Simulation summary

| Crystal | Space group | Functional | Density ρ [g cm⁻³] | Energy relative to competing phases [meV/atom] | Cohesive energy [eV per atom] |
|---|---|---|---|---|---|
| AsCdPSi | #9 | r²SCAN+rVV10 | 4.59 | 3 | 3.42 |